First-principles data

We ran DFT-LDA on Pt2MgGa [P4/mmm] (using the Pt2AgGa cell parameters) and found that its density of states within about 0.2 eV of the Fermi level is 0.238 states/eV per atom.